Compound	Space group	Case	Theory	Remark	Largest atomic spin magnetic moment [μ_B]
MnNiSTe	R3m	neutral Te vacancy, 28-atom cell	r²SCAN+rVV10	doubtful	4.106
cubic Sc2CrH6	Fm-3m	neutral H vacancy, 36-atom supercell	HSE06	doubtful: the result may have an error that comes from the set-up or the analysis	0.060
Ca4MnCoTa2O12	P-1	-	HSE06	-	2.975
MnTiF6	Fm-3m	(001) surface, 15.8 Å film	HISS	-	4.471